PBEsol gives Mn$_{4}$NiZn$_{5}$ (Cmmm) a longest distance from Mn to its first shell of neighbours of 2.996 Å.
PBEsol gives Mn$_{2}$Fe$_{2}$N (Cmmm) (-1.5% strain applied along the [001] axis) a longest distance from Mn to its first shell of neighbours of 1.933 Å and a mean transverse strain of 0.343 %.
PBEsol gives MnZnS$_{2}$ (Cm) (-1.5% (010) biaxial strain) a longest distance from Mn to its first shell of neighbours of 2.353 Å and a strain normal to the (010) plane of 1.454 %.
PBE predicts that CdMnTe$_{2}$ (Cmmm) (+1% (100) biaxial strain) has a longest distance from Mn to its first shell of neighbours of 3.023 Å and a strain normal to the (100) plane of -0.750 %.
LDA gives MnNi$_{2}$Cu (Cmmm) a longest distance from Mn to its first shell of neighbours of 2.489 Å.
PBEsol gives MnFe$_{2}$ (C2/m) (-2.25% strain applied along the [100] axis) (remark: doubtful) a longest distance from Mn to its first shell of neighbours of 2.449 Å and a mean transverse strain of 0.416 %.
PBE predicts that ζ-dimanganese nitride (+2.4% strain applied along the [001] axis) has a longest distance from Mn to its first shell of neighbours of 1.968 Å and a mean transverse strain of -0.635 %.
PBE predicts that ZrVMn (Imma) has a longest distance from Mn to its first shell of neighbours of 2.531 Å.
PBE predicts that MnCoOS (Cm) (+2% uniaxial strain along [010]) (remark: doubtful) has a longest distance from Mn to its first shell of neighbours of 2.122 Å.
PBEsol predicts that Mn$_{3}$Ga (Pm) (+0.75% (001) biaxial strain) has a longest distance from Mn to its first shell of neighbours of 2.647 Å and a strain normal to the (001) plane of -0.319 %.
rev-vdW-DF2 predicts that MnOF (Pnma) (-1.5% (100) biaxial strain) has a longest distance from Mn to its first shell of neighbours of 2.078 Å and a strain normal to the (100) plane of 1.595 %.
PBEsol predicts that Mn3FePd3Ni (Imm2) (-1.5% uniaxial strain along [100]) (remark: not the ground state) has a longest distance from Mn to its first shell of neighbours of 2.753 Å and a mean transverse strain of 0.497 %.
PBEsol predicts that Ca$_{3}$Mn$_{2}$O$_{7}$ (Cmcm) (-3.6% (001) biaxial strain) has a longest distance from Mn to its first shell of neighbours of 1.879 Å and a strain normal to the (001) plane of 2.798 %.
LDA predicts that MnNi2Ge2 (Cmcm) (-2% biaxial strain in the (100) plane) (remark: doubtful) has a longest distance from Mn to its first shell of neighbours of 2.694 Å and a strain normal to the (100) plane of 1.902 %.
PBEsol predicts that MnFe$_{2}$Ni$_{9}$ (Cmmm) (pressurized to 6 GPa) has a longest distance from Mn to its first shell of neighbours of 2.471 Å and a change in volume of -2.573 %.
PBEsol gives Mn$_{3}$Fe$_{3}$Ga$_{2}$ (Amm2) (-3% (010) biaxial strain) a longest distance from Mn to its first shell of neighbours of 2.768 Å and a strain normal to the (010) plane of 7.427 %.